Calculated properties

Within r2SCAN with HSE06 band edges, an oxygen-on-sulfur antisite defect in La3ONS2 (C2/m) (4i site at (0.21, 0, 0.16), under the growth conditions most favorable for the defect) is found to have a ΔHf (EF = E_VBM + Eg/2) of 0.87 eV. ordered RhGe0.75Si0.25 (Pm) was studied in r2SCAN, where its lowest bulk plasmon energy equals 20.57 eV and its spectral width of the indefinite-permittivity range equals 0.30 eV. The 197Au Mössbauer spectrum of SrCu2Au3 (P6/mmm) was studied in r2SCAN, where its Au quadrupole splitting equals -2.43 mm/s, its electric field gradient Vzz at Au equals -20.4 ×10²¹ V/m² and its EFG asymmetry parameter η at the Au site equals 0.89. Ni2IrPdSi2 (P4mm) was studied in r2SCAN, where its electric field gradient Vzz at Ir equals -15.7 ×10²¹ V/m² and its EFG asymmetry parameter η at the Ir site equals 0.00. Within r2SCAN with spin–orbit coupling, tetradymite-type Sb2Te2Se (R-3m) (remark: The undoped crystal's own electrons and holes change the coefficient by 10 μV/K or more up to 10¹⁸ per cm³ at 300 K, up to 10¹⁹ at 600 K and up to 10²⁰ at 900 K, and the second set's often at heavier doping and lower temperature too. Those values hang on the gap, and on giving electrons and holes the same relaxation time. r2SCAN usually makes a gap too narrow. HSE06 gives these bands a gap of 0.03 eV) is found to have an intrinsic Seebeck coefficient at 600 K of 3 uV/K and an intrinsic Seebeck coefficient at 900 K of 16 uV/K. Within r2SCAN, LaRuIrSi2 (I-4m2) is found to have an electric field gradient Vzz at Ru of 0.70 ×10²¹ V/m². Within r2SCAN+rVV10, C20H22F6S2Sb (P-1) is found to have an atomic volume of 9.6 Å³ per atom. Within r2SCAN, Cu2IrIn (P4/mmm) is found to have an electric field gradient Vzz at Ir of -11.9 ×10²¹ V/m² and an EFG asymmetry parameter η at the Ir site of 0.00. VWCoIr (Pmmm) was studied in r2SCAN, where its electric field gradient Vzz at Ir equals 6.11 ×10²¹ V/m² and its EFG asymmetry parameter η at the Ir site equals 0.18. Bismuth on the hafnium site in monoclinic hafnia (P21/c) was studied in r2SCAN with HSE06 band edges (remark: further charges may be stable), where its zero-phonon line energy E_ZPL for capture of an electron by the defect with charge +1 equals 3.62 eV, its relaxation energy for electron capture in charge state +1 equals 0.96 eV, its mean phonon energy of the q → q − 1 electron-capture transition with q = +1 equals 77 meV, its lower bound on the Huang–Rhys factor S for electron capture in charge state +1 equals 12.6, its classical ΔEb for nonradiative electron capture at charge +1 equals 1.83 eV and its emission maximum assuming radiative electron capture by a center of charge +1 equals 2.65 eV. A neutral Sn vacancy in Zr5GaSn3 (P63/mcm) (Sn-rich) was studied in r2SCAN, where its unrelaxed defect formation energy equals 4.07 eV. Within vdW-DF-cx, bcc lithium metal is found to have a speed of sound for longitudinal waves of 5.87 km/s, a shear-wave speed of 2.86 km/s and a Debye temperature TD of 308 K. In experiments on it, the longitudinal speed of sound is 6030 m/s (bcc, 293 K), the transverse speed of sound is 2820 m/s, or 2.82 km/s (at 12 MHz) and the Debye temperature is 344 K (bcc).